First-principles data

| crystal | space group | case | method | remark | ΔH_f [eV atom⁻¹] | experiment |
|---|---|---|---|---|---|---|
| Co8InGeAl6 | Fmmm | - | r²SCAN | doubtful: it includes the strain energy of another functional's geometry | -0.4 | - |
| TlCs2Br3 | Immm | - | HSE06 | - | -1.6 | - |
| NaKPH | P3m1 | - | HSE06 | - | -0.4 | - |
| BaGe3S4 | Cmmm | - | r²SCAN | - | -0.6 | - |
| CuPbF4 | C2/m | - | LAK | doubtful: it includes the strain energy of another functional's geometry | -2.5 | - |
| In3B2AsSb4 | Imm2 | - | r²SCAN+D3(BJ) | - | 0.2 | - |
| TlHg2LiTe4 | I-42m | - | HSE06 | - | -0.4 | - |
| Ga2Zn2YSr | P-3m1 | - | rSCAN | doubtful: it includes the strain energy of another functional's geometry | -0.6 | - |
| FePTe4 | C2/m | - | LDA | doubtful: it includes the strain energy of another functional's geometry | 0.0 | - |
| Ti4ZrO10 | P-3m1 | - | r²SCAN+D3(BJ) | - | -3.2 | - |
| MoZr2Mg | P4/mmm | - | TM | - | 0.0 | - |
| Ge2AlTaO6 | R-3 | 100% unlike-species pairs, R-3 ordering | HSE06 | doubtful: it includes the strain energy of another functional's geometry | -2.2 | - |
| Sc4RuCo3 | P4/mmm | - | PBEsol | - | -0.4 | - |
| SnS | I4/mmm | - | HSE06 | doubtful: it includes the strain energy of another functional's geometry | -0.4 | SnS (Pnma): formation enthalpy -100 kJ/mol, or -0.518 eV/atom (298 K) |
| Bi2Zn2Ba | P-3m1 | - | vdW-DF-C09 | - | -0.3 | - |
| AlPO2Se2 | P1 | - | MACE-MPA-0 (machine-learned potential) | - | -1.5 | - |
| Ni4BaO7 | P6_3/m | - | HSE06 | doubtful: it includes the strain energy of another functional's geometry | -1.3 | - |
| ZrNb4Co | P4/mmm | - | r²SCAN | - | 0.1 | - |
| Fe4Co4Mn | I4/mmm | - | PBEsol | doubtful | 0.0 | - |
| Zn2MnPbBaAs2O2 | I4mm | - | PBEsol | - | -1.0 | - |
| Ti2F3Br3 | Amm2 | - | HSE06+D3(BJ) | doubtful: it includes the strain energy of another functional's geometry | -2.3 | - |
| Sr2AgSn | P21/m | - | r²SCAN | - | -0.5 | - |
| GaAgNaBO4 | I-4 | - | MS1 | doubtful: it includes the strain energy of another functional's geometry | -1.7 | - |
| Al2Bi3ScO9 | C2/m | - | r²SCAN | doubtful: it includes the strain energy of another functional's geometry | -2.3 | - |